First-principles data

Compound  Symmetry  Theory  Remark  Result
IrSb3S6  P21/m, No. 11  r2SCAN+rVV10  -  elastic constant (C44) 27.6 GPa; elastic constant (C55) 15.4 GPa; elastic constant (C66) 21.9 GPa; elastic constant (C15) 0.0 GPa; elastic constant (C25) 0.6 GPa; elastic constant (C35) 3.7 GPa
Ag2Nb4O11  R-3c  r2SCAN meta-GGA  elastically unstable  elastic constant (C11) 193 GPa; elastic constant (C12) 209 GPa; elastic constant (C13) 105 GPa; elastic constant (C33) 308 GPa; elastic constant (C44) 73.4 GPa; elastic constant (C14) -6.0 GPa
Cr2Ti3Sb(PO4)6  P1, No. 1  r2SCAN+U  -  elastic constant (C44) 41.1 GPa; elastic constant (C55) 45.9 GPa; elastic constant (C66) 41.6 GPa; elastic constant (C14) -14.4 GPa; elastic constant (C15) -8.4 GPa; elastic constant (C16) -10.9 GPa
Er2Co3Ge5  C2/c, No. 15  r2SCAN meta-GGA  -  elastic constant (C46) -5.4 GPa
TiZn  Pmma  r2SCAN meta-GGA  -  elastic constant (C44) 33.6 GPa; elastic constant (C55) 47.4 GPa; elastic constant (C66) 74.1 GPa
ScCo3B2  P6/mmm, No. 191  r2SCAN meta-GGA  -  elastic constant (C11) 409 GPa; elastic constant (C12) 110 GPa; elastic constant (C13) 157 GPa; elastic constant (C33) 368 GPa; elastic constant (C44) 163 GPa
Fe2Pd4Au3  C2/m, No. 12  r2SCAN meta-GGA  -  elastic constant (C11) 247 GPa; elastic constant (C12) 139 GPa; elastic constant (C13) 144 GPa; elastic constant (C22) 223 GPa; elastic constant (C23) 142 GPa; elastic constant (C33) 203 GPa
La2Ti3O9  C2/m  r2SCAN meta-GGA  -  elastic constant (C46) 0.5 GPa